Task: estimate the r2SCAN on r2SCAN+rVV10 geometries result for intact adsorbed acetylacetone (enol) on hydroxylated monoclinic HfO2(001), with 7.6 bridging OH per nm² (coverage 0.95 per nm²) (remark: at best metastable, as a reacted form is lower).
Answer: shift of the vacuum level by the adsorbate (relative to the adsorbate-free surface) -0.95 eV

Q: What does r2SCAN on r2SCAN+rVV10 geometries give for intact adsorbed hexafluoroacetylacetone (enol) on clean (110)-oriented GaAs surface (adsorption density 0.74 nm⁻²)?
A: The shift of the vacuum level by the adsorbate (relative to the adsorbate-free surface) is 0.54 eV.

Q: What does r2SCAN on r2SCAN+rVV10 geometries give for reacted ClF3 (split into Cl (on Ge) and 3 × F (on Si)) on buckled-dimer Si₀.₅Ge₀.₅(100)p(2×2) surface without adsorbates (adsorption density 0.82 nm⁻²) (remark: one random arrangement of the alloy; other products may be lower)?
A: The shift of the vacuum level by the adsorbate (relative to the adsorbate-free surface) is 0.76 eV.

Task: estimate the r2SCAN on r2SCAN+rVV10 geometries result for reacted NF3 (split into NO (with O from the slab, with no bond to the surface) and 3 × F (on Ga)) on bare β-Ga2O3(010) (coverage 0.73 per nm²) (remark: the surface is metastable, as it has a lower form; other products may be lower).
Answer: shift of the vacuum level by the adsorbate (relative to the adsorbate-free surface) -0.43 eV

Q: What does r2SCAN on r2SCAN+rVV10 geometries give for adsorbed atomic S on α-cristobalite SiO₂(101) surface with 2.4 OSi(CH3)3 and 2.4 OH groups per nm² (adsorption density 0.61 nm⁻²) (remark: one of several forms of this termination; at best metastable, as a reacted form is lower)?
A: The shift of the vacuum level by the adsorbate (relative to the adsorbate-free surface) is -0.07 eV.

Task: estimate the r2SCAN on r2SCAN+rVV10 geometries result for intact adsorbed CO on bare β-Si3N4(10-10) (coverage 0.76 per nm²) (remark: a bond of the surface opens).
Answer: shift of the vacuum level by the adsorbate (relative to the adsorbate-free surface) 0.35 eV

Task: estimate the r2SCAN on r2SCAN+rVV10 geometries result for reacted NF3 (split into F2N (on As) and F (on Ga and In)) on clean (110)-oriented In₀.₅Ga₀.₅As surface (adsorption density 0.69 nm⁻²) (remark: the alloy is an ordered stand-in; other products may be lower).
Answer: shift of the vacuum level by the adsorbate (relative to the adsorbate-free surface) 0.43 eV